DFT results

orthorhombic Pb2S [Pmmn] | r2SCAN+rVV10 | formation enthalpy: -0.43 eV/atom
monoclinic LiCu3Ti2O6 [C2/m] | an optimally tuned hybrid (PBE-based) | tuned SR EXX fraction: 23.9 % | spatial spread of the Wannier orbital on which the hybrid functional is tuned: 1.18 Å²